Simulation summary

At the PBEsol+DMFT level, a neutral missing Li atom (v_Li) in MnCu3LiSe4 (P-43m) (36 atoms per supercell) shows a largest long-lived d-shell local moment in the paramagnetic state of 3.539 μB and a largest instantaneous d-electron local moment of 3.741 μB. According to PBEsol+DMFT, a film, in (010) orientation, of manganese tetraboride (~11 Å thick, outermost B replaced by C) has a largest long-lived d-shell local moment in the paramagnetic state of 0.657 μB, a largest instantaneous d-electron local moment of 1.999 μB and a quasi-particle mass in units of the bare band mass of 1.676. According to PBEsol+DMFT, the (010) facet of Mn6V5Ge (Cmmm) (12.0 Å slab) has a largest long-lived d-shell local moment in the paramagnetic state of 2.407 μB and a largest instantaneous d-electron local moment of 3.000 μB. At the PBEsol+DMFT level, Mn on the Ag site (Mn_Ag) (site 1 of 2) in Ag2BeSiSe4 (I-4) (10% Mn substitution) shows a largest long-lived d-shell local moment in the paramagnetic state of 3.899 μB and a largest instantaneous d-electron local moment of 3.942 μB. At the PBEsol+DMFT level, Zn substituting for In (site 1 of 3) in RhIn6 (P4/mmm) (4.17% Zn) shows a largest long-lived d-shell local moment in the paramagnetic state of 0.026 μB and a largest instantaneous d-electron local moment of 1.115 μB. At the PBEsol+DMFT level, the (110) facet of Ni2Zr2GeSb (I-42d) (8.4 Å slab) shows a largest long-lived d-shell local moment in the paramagnetic state of 0.041 μB, a largest instantaneous d-electron local moment of 1.022 μB and a quasi-particle mass in units of the bare band mass of 1.050. According to PBEsol+DMFT, Ni substituting for Cr in Rb2CrH5 (P4/mmm) (1 in 4) (remark: not the ground state) has a largest long-lived d-shell local moment in the paramagnetic state of 3.455 μB and a largest instantaneous d-electron local moment of 3.619 μB. At the PBEsol+DMFT level, CrLiS2 (C2/m) shows a largest long-lived d-shell local moment in the paramagnetic state of 3.021 μB and a largest instantaneous d-electron local moment of 3.240 μB. According to PBEsol+DMFT, B2 nickel monoaluminide has a largest long-lived d-shell local moment in the paramagnetic state of 0.037 μB and a largest instantaneous d-electron local moment of 0.930 μB. According to PBEsol+DMFT, the (101) facet of Co4Ir (I4/m) (8.9 Å slab) has a largest long-lived d-shell local moment in the paramagnetic state of 1.330 μB, a largest instantaneous d-electron local moment of 1.807 μB and a quasi-particle mass in units of the bare band mass of 2.635. According to PBEsol+DMFT, Pt on the Fe site (Pt_Fe) (site 2 of 4) in Ni4PdFe4Mn (P4mm) (12.5% Pt substitution) has a largest long-lived d-shell local moment in the paramagnetic state of 3.451 μB and a largest instantaneous d-electron local moment of 3.627 μB. At the PBEsol+DMFT level, layered perovskite Sr2RuO4 (I4/mmm) shows a largest long-lived d-shell local moment in the paramagnetic state of 0.844 μB, a largest instantaneous d-electron local moment of 1.735 μB and a quasi-particle mass in units of the bare band mass of 1.941.